DFT results

ordered Ga₀.₇₅Al₀.₂₅As₀.₅Sb₀.₅ (R3m), -2% uniaxial strain along [1-100] / DFT-PBEsol / average strain perpendicular to the loading direction: 0.544 %
Zr₅Ru₃ (P4/mmm), -2.25% uniaxial strain along [110] / DFT-r2SCAN / average strain perpendicular to the loading direction: 0.828 %